monoclinic Ag2CdGeSe2Te2 in No. 5, Zn dopant on an Ag site, substitution level 1/8 by GGA-PBEsol -> computed HOMO-LUMO gap 0.000 eV
SnMoSe4, Te dopant on a Se site (next to 2 Mo and 1 Sn) in a sheet, substitution level 1/24 by SCAN+rVV10 -> computed HOMO-LUMO gap 0.000 eV
cubic Mn2CoAl in No. 216, Cu dopant on a Co site, doped with 25% copper by BLYP+SOC (remark: doubtful: the moment doesn't fit the electron count, so bands are partly filled on this k-mesh) -> computed HOMO-LUMO gap 0.000 eV
orthorhombic CaY2O4 in No. 63, vanadium dopant on an Y site, substitution level 1/8 by r²SCAN -> computed HOMO-LUMO gap 1.110 eV
rhombohedral In4Ga3Sb7 in No. 146, Se dopant on a Sb site (site 2 of 3), substitution level 1/14 by r²SCAN+rVV10+SOC -> computed HOMO-LUMO gap 0.000 eV
hexagonal lithium niobite in No. 194, Co dopant on a Nb site, doped with 5.56% cobalt by HSE -> computed HOMO-LUMO gap 0.665 eV, net spin magnetisation per cell 4 μ_B, maximum spin magnetic moment on a single atom 2.479 μ_B
2H-WTe2 in P63/mmc, Sn substituting for W, 1 in 8 by HSE -> computed HOMO-LUMO gap 0.000 eV
monoclinic ordered Si0.5Ge0.25Sn0.25 in No. 10 by GGA-PBEsol -> computed HOMO-LUMO gap 0.000 eV
trigonal ordered K0.5Na0.5CuTe in No. 164, Bi dopant on a Te site, substitution level 1/8 by HSE -> computed HOMO-LUMO gap 0.000 eV
monoclinic ordered MoSe1.25Te0.75 in No. 6, neutral antisite Se on the Mo sublattice (site 3 of 4), 24-atom host supercell by HSE -> computed HOMO-LUMO gap 0.000 eV
LiH3NI in P21, neutral H vacancy (site 1 of 3), 24-atom cell by PBE0 -> computed HOMO-LUMO gap 3.348 eV, net spin magnetisation per cell 1 μ_B
InGaAsSb in P-4m2, Pb substituting for Ga, 12.5% Pb by GGA-PBEsol -> computed HOMO-LUMO gap 0.000 eV
orthorhombic ordered MgSn0.5Ge0.5N2 in No. 31, Cu dopant on a Mg site, substitution level 1/8 by DD-RSH-CAM -> computed HOMO-LUMO gap 3.216 eV, net spin magnetisation per cell 1 μ_B, maximum spin magnetic moment on a single atom 0.880 μ_B
tetragonal ordered GaP0.25As0.5Sb0.25 in No. 115, neutral Ga vacancy defect (next to 2 As and 2 Sb), 32-atom host supercell by WC -> computed HOMO-LUMO gap 0.000 eV
orthorhombic ordered Sn0.5Ge0.5O2 in No. 65, Fe dopant on a Ge site, substitution level 1/8 by HSE -> computed HOMO-LUMO gap 1.383 eV, net spin magnetisation per cell 4 μ_B, maximum spin magnetic moment on a single atom 3.455 μ_B
modified spinel zinc silicate, Mn dopant on a Si site, substitution level 1/4 by GW (G0W0@r²SCAN) -> computed HOMO-LUMO gap 2.059 eV
rhombohedral GeSb2Se4 in No. 160, neutral Se self-interstitial, 28-atom host supercell by vdW-DF-C09 -> computed HOMO-LUMO gap 0.000 eV
ScIn6GaN8 in C2/m, neutral N vacancy (site 3 of 4), 32-atom cell by HSE -> computed HOMO-LUMO gap 0.000 eV
Cd3HgZn4Te8 in R3m, Ga substituting for Zn (site 2 of 4), 1 in 12 by BEEF-vdW (remark: doubtful: the moment doesn't fit the electron count, so bands are partly filled on this k-mesh) -> computed HOMO-LUMO gap 0.000 eV
cubic Ir3In7 in No. 229, neutral Ir vacancy defect, 40-atom host supercell by HSE -> computed HOMO-LUMO gap 0.000 eV
hexagonal HoH3O3 by r²SCAN -> computed HOMO-LUMO gap 0.000 eV
chalcopyrite silver aluminum telluride, Pt dopant on an Ag site, substitution level 1/8 by HISS -> computed HOMO-LUMO gap 1.386 eV, net spin magnetisation per cell 1 μ_B, maximum spin magnetic moment on a single atom 0.555 μ_B
Sn2GeS2Se4, Bi dopant on a Sn site in a sheet, doped with 16.7% bismuth by PBEsol+D3(BJ) (remark: doubtful: a missing or small moment may come from starting with too little spin, or none) -> computed HOMO-LUMO gap 0.000 eV
trigonal B3P2Sb in No. 156 by AM05 -> computed HOMO-LUMO gap 0.000 eV
trigonal BaGeOsO6 in No. 149 by HSE -> computed HOMO-LUMO gap 1.430 eV
orthorhombic magnesium tetraboride in No. 62, Cd dopant on a B site (4-fold site), substitution level 1/32 by SCAN+rVV10 -> computed HOMO-LUMO gap 0.000 eV
rhombohedral B5P2As2Sb in No. 160, neutral As vacancy defect (site 1 of 2), 30-atom host supercell by GGA-PBEsol (remark: doubtful: the moment doesn't fit the electron count, so bands are partly filled on this k-mesh) -> computed HOMO-LUMO gap 0.000 eV
HgGeSb2 in I-42d, B substituting for Ge, 12.5% B by DFT-LDA -> computed HOMO-LUMO gap 0.000 eV
W3MoSe3Te5 in P3m1, V substituting for W (next to 6 Se), 1 in 9 by r²SCAN0 -> computed HOMO-LUMO gap 0.000 eV
monoclinic ordered Cd0.4Hg0.6S0.2Te0.8 in No. 8 by mBEEF -> computed HOMO-LUMO gap 0.000 eV
CuFeSe2 in P-42m, Pt substituting for Cu (6-fold site), 1 in 8 by HSE -> computed HOMO-LUMO gap 0.000 eV
trigonal In4GaAlP6 in No. 156, As dopant on a P site (site 4 of 6), substitution level 1/18 by DFT-LDA -> computed HOMO-LUMO gap 0.622 eV